Simulation summary

crystal	space group	case	method	remark	EA − EV for Zn [eV]	deepest defect level measured from the nearest band edge [eV]
Al2Te2S	Imm2, #44	Zn on the Al site	r2SCAN+rVV10, against HSE06's band edges	-	0.70	0.70
Al2Te2Se	Cmc2_1, #36	Zn on the Al site	a hydrogen-like model (on r2SCAN+rVV10's band mass)	a hydrogen-like estimate	0.11	0.11